Computed values

HSE gives a regular Si–Si bond with an extra N near the interface of SiO₂ on Si₀.₅Ge₀.₅(001) strained to the silicon lattice (1.6 Å into the Si0.5Ge0.5 from interface 1) (remark: one site in one model; its rebonding leaves an atom further out short of a bond; this method missed its lab check) an isotropic Ge-73 hyperfine coupling of the atom with the most spin (charge state 0) of -170.7 MHz.